First-principles data

crystal, symmetry, functional, C44 [GPa], "Drude ħω_p (rms average over x, y and z) [eV]", ρ × λ (directional average) [10⁻¹⁶ Ω m²], ν (Hill average)
MgLaScIn, "F-43m, #216", DFT-PBEsol, 52.81, 2.405, 23.04, 0.281